DFT results

## ordered SrNiSn0.5Ge1.5 [Cm, No. 8]
DFT-HSE06 results
calculated band gap: 0.00 eV